Simulation summary

Q: What does r2SCAN give for orthorhombic Rb2Au3Tl (space group Pmma)?
A: The bulk modulus is 32 GPa.

Q: What does r2SCAN+rVV10 give for triclinic C12H12I3N2Sb (space group P-1)?
A: The bulk modulus is 12 GPa.

Q: What does r2SCAN give for monoclinic Ca4RhGa (space group C2/c)?
A: The bulk modulus is 30 GPa.

Q: What does r2SCAN+rVV10 give for Nb2MoTe2Se4 (space group R3m)?
A: The bulk modulus is 43 GPa.

Q: What does r2SCAN give for hexagonal Na2MgSn (space group P63/mmc)?
A: The bulk modulus is 26 GPa.

Q: What does r2SCAN give for monoclinic La2Y3Ga4 (space group P21/c)?
A: The bulk modulus is 60 GPa.

Q: What does r2SCAN give for trigonal Sr3MgV2O9 (space group P-3m1)?
A: The bulk modulus is 151 GPa.

Q: What does r2SCAN give for hexagonal Zr5Ga3 (space group P63/mcm)?
A: The bulk modulus is 113 GPa.

Q: What does r2SCAN give for orthorhombic K3Cu2O4 (space group Cmcm)?
A: The bulk modulus is 46 GPa.

Task: estimate the r2SCAN result for tetragonal CaPd2Si2 (space group I4/mmm).
Answer: bulk modulus 114 GPa

Q: What does r2SCAN give for cubic SrAu4Bi (space group F-43m)?
A: The bulk modulus is 94 GPa.

Task: estimate the r2SCAN result for triclinic MgTi5S10 (space group P-1).
Answer: bulk modulus 50 GPa

Q: What does r2SCAN give for Y10NiAl3 (space group P63/mmc)?
A: The bulk modulus is 54 GPa.

Q: What does r2SCAN give for orthorhombic Ti3Nb2Rh (space group Cmmm)?
A: The bulk modulus is 158 GPa.

Task: estimate the r2SCAN result for orthorhombic Dy3Co6Sn5 (space group Immm).
Answer: bulk modulus 102 GPa

Q: What does r2SCAN+U give for tetragonal Co2FeF6 (space group P42/mnm)?
A: The bulk modulus is 115 GPa.

Q: What does r2SCAN give for trigonal Mg6Rh2Ir (space group P-3m1)?
A: The bulk modulus is 88 GPa.

Task: estimate the r2SCAN+rVV10 result for rhombohedral H2Si2O3 (space group R-3).
Answer: bulk modulus 14 GPa

Task: estimate the r2SCAN+U result for MnSc2TiO6 (space group P21/c).
Answer: bulk modulus 124 GPa

Task: estimate the r2SCAN result for tetragonal HfTi4Bi4 (space group I4/m).
Answer: bulk modulus 54 GPa

Task: estimate the r2SCAN result for Sc3CuS (space group Cmcm).
Answer: bulk modulus 86 GPa

Q: What does r2SCAN give for tetragonal Nb3Ru (space group P4/mmm)?
A: The bulk modulus is 215 GPa.

Q: What does r2SCAN give for orthorhombic Y4Au3Ge (space group Pmm2)?
A: The bulk modulus is 88 GPa.

Task: estimate the r2SCAN+rVV10 result for C9H10AgNO3 (space group P21).
Answer: bulk modulus 20 GPa

Q: What does r2SCAN+rVV10 give for monoclinic CoPtS4 (space group P2/m)?
A: The bulk modulus is 74 GPa.

Task: estimate the r2SCAN+rVV10 result for tetragonal CdZnSe2 (space group P-4m2).
Answer: bulk modulus 60 GPa

Task: estimate the r2SCAN result for hexagonal EuAgP (space group P63/mmc).
Answer: bulk modulus 66 GPa

Task: estimate the r2SCAN+rVV10 result for monoclinic Cu2GeTe3 (space group Cc).
Answer: bulk modulus 58 GPa

Task: estimate the r2SCAN result for cubic K4CaNp3O12 (space group Im-3m).
Answer: bulk modulus 106 GPa

Q: What does r2SCAN give for tetragonal HfTi3Pd2 (space group P4mm)?
A: The bulk modulus is 149 GPa.

Q: What does r2SCAN give for Ag2Au8Ge (space group P4/mmm)?
A: The bulk modulus is 126 GPa.

Task: estimate the r2SCAN result for orthorhombic Y3Mg2Pd2CuAl (space group Amm2).
Answer: bulk modulus 77 GPa